Formula, Space group, System, Method, Cell volume per atom [Å³/atom]
Sc2Sr2O5, "P4/mmm, tetragonal", -, DFT (r2SCAN), 14.4
Al5PSb4, R3m, at 4.5 GPa, PET-OMAD-S+D3(BJ) (machine-learned potential), 24.7
ordered MgSe0.5Te0.5, "R3m, rhombohedral", -, PET-OMat-S (machine-learned potential), 30.6
AuAgO2, Pmna, -, rev-vdW-DF2+U, 14.8